{"formula": "Li2MgHfZrN4", "sg": "R3m", "xc": "r2SCAN", "shear modulus [GPa]": 129, "E [GPa]": 307}
{"formula": "ordered Cd₀.₅Zn₀.₅BeTe₂", "sg": "No. 4", "xc": "HSE06 with spin-orbit coupling where it matters, averaged at 300 K, over all directions", "HSE06 mean hole effective mass mh* [m0]": 0.45}
{"formula": "Ba₃MgCdSb₂Te₂", "sg": "No. 160", "xc": "r2SCAN+rVV10", "formation energy per atom [eV atom⁻¹]": -1.39}
{"formula": "HfTiPbN", "sg": "No. 187", "xc": "r2SCAN", "shear modulus [GPa]": 61, "E [GPa]": 158}
{"formula": "Ba₂SrVO₄N(100) surface", "sg": "No. 14", "xc": "r2SCAN", "remark": "on (100), next to Ba and O", "dissociative adsorption barrier of gas-phase H₂ (r2SCAN) [eV]": 0.09, "kinetic barrier to dissociation of surface-bound H₂ with the r2SCAN meta-GGA [eV]": 0.21, "r²SCAN transition state energy for dissociative chemisorption of H₂ [eV]": 0.09, "adsorption energy ΔE_ads of H₂ dissociated into neighboring fragments, calculated with r2SCAN [eV]": -0.28}
{"formula": "CaNi₃O₇", "sg": "No. 148", "xc": "r2SCANh", "theoretical band gap Eg [eV]": 2.26}
{"formula": "K2PdC2", "sg": "P-3m1", "xc": "r2SCAN", "formation energy per atom [eV atom⁻¹]": -0.06}
{"formula": "Sr₃P₄O₁₃", "sg": "No. 2", "xc": "r2SCAN", "formation energy per atom [eV atom⁻¹]": -2.89}
{"formula": "Mg₈FeGa₈Al₇O₃₂", "sg": "No. 5", "xc": "r2SCAN", "shear modulus [GPa]": 113, "E [GPa]": 286}
{"formula": "Ti2Ru4AlSi", "sg": "P4/mmm", "case": "(312) surface", "xc": "r2SCAN", "E_vac − EF [eV]": 4.11}
{"formula": "Si₃₇C₃₅", "sg": "No. 156", "xc": "r2SCAN", "formation energy per atom [eV atom⁻¹]": -0.23}
{"formula": "NiAl₆TiO₁₂(111) surface", "sg": "No. 2", "xc": "r2SCAN", "E_surf [J m-2]": 1.71}
{"formula": "TiTa₂S₆", "sg": "No. 193", "xc": "r2SCAN", "theoretical band gap Eg [eV]": 0.00}
{"formula": "Ti3NiSi3", "sg": "C2/m", "case": "(20-1) surface, no spin", "xc": "r2SCAN", "E_vac − EF [eV]": 3.68}
{"formula": "ZrNb2C2", "sg": "Immm", "xc": "r2SCAN", "room-temperature resistivity [μΩ·cm]": 17.6}
{"formula": "Fe₁₄Ni₅Ge₁₀", "sg": "No. 38", "xc": "r2SCAN", "volume [Å³ per atom]": 12.5}